Simulation summary

Q: What does r2SCAN+rVV10 give for InGa2N3 (Cc)?
A: The modulus of rigidity (G) is 89 GPa and the modulus of elasticity in tension is 228 GPa.

Q: What does optB86b-vdW give for YSbTe4 (P4/nmm)?
A: The ΔHf is -0.64 eV/atom.